DFT results

step in which adsorbed CH3C(C)C(CH3)O and adsorbed O react to give adsorbed CH3C(C)C(CH2)O and adsorbed OH on Ru(0001) by RPBE//rev-vdW-DF2 (remark: not checked against measurements) => ΔE_rxn (species adsorbed separately) 0.81 eV
Mo(C6H6)(CO)(a) → Mo(CO)(a) + C6H6(a) on the molybdenum (110) surface by RPBE//rev-vdW-DF2 (remark: this method puts whole depositions too far uphill; close to its periodic image, so may depend on the cell's size) => ΔE_rxn (species adsorbed separately) 0.24 eV